DFT results

Calculations on Fr$_{2}$AgCl$_{6}$ (Fm$\bar{3}$m) (at a pressure of 6 GPa) with GGA-PBEsol yield a theoretical E$_{g}$ of 0.00 eV.

With r²SCAN, we obtain for Cu$_{3}$AgCd$_{2}$Si$_{2}$Te$_{8}$ (C2) a theoretical E$_{g}$ of 0.66 eV.